- Rh at the Σ5 (310)[001] symmetric tilt grain boundary in bcc Mo, substituting on the most compressed Mo site, one solute atom per 0.78 nm²: DFT (r2SCAN) (remark: this method missed its lab check) segregation energy relative to a substitutional site in bulk Mo (negative = favorable segregation) -0.04 eV
- In at the coincidence interface of Mo(110) with TiN(001), substituting for Mo 3.2 Å from the interface plane, one solute atom per 0.84 nm², matched at 12:10 surface cells, rotated by 26.2°, TiN strained by -1.9% and -4.1%: DFT (r2SCAN) (remark: not checked against measurements; an idealized interface, with no sites tried inside the TiN) segregation energy relative to a substitutional site in bulk Mo (negative = favorable segregation) -0.52 eV